Computed values

We ran rev-vdW-DF2//r²SCAN+rVV10 on the etch step (*Si)SiHF2 + H2O(g) → *SiH + SiHF2(OH)(g) (H2O breaking the last Si-Si back bond) on Si(111) with a monolayer of H (one on each outermost Si atom) (periodic slab with a lateral area of 1.15 nm²) (remark: not checked against measurements) and found that its adsorption energy of the pre-reaction complex (negative if exothermic) is -0.21 eV, its net energy change from isolated reactants to isolated products is -0.88 eV, its energy of the adsorbed products relative to the separated reactants is -1.03 eV and its desorption energy of the gas-phase product is 0.16 eV. We ran rev-vdW-DF2//r²SCAN+rVV10 on the etch step (*O)2SiF2 + CH3F(g) → (*O)SiF3 + *OCH3 (CH3F breaking the Si-O back bond) on amorphous SiO2 with 4.1 × 10¹⁴ F atoms/cm² (Si site with initial bond lengths Si-F 1.56, 1.58 Å and Si-O 1.60, 1.61 Å, breaking the 1.61 Å bond, 1.45 nm² cell) (remark: not checked against measurements; one patch of a glass that a learned potential made; one site of one small amorphous model; the surface is metastable, as it has a lower form) and found that its adsorption energy of the pre-reaction complex (negative if exothermic) is -0.29 eV and its reaction energy from separated reactants to product is -0.24 eV.